DFT-PBE run on Ge3Si3N8 (C2), +3.6% uniaxial strain along [100] finished: V/N = 11 Å^3/atom
DFT-PBEsol run on PbHfCaSrO6 (F-43m) finished: E_form = -2.5 eV per atom